Q: What does r²SCANh give for cubic In26IrN27 (F-43m)?
A: The total magnetic moment per atom is 0.00 μB per atom.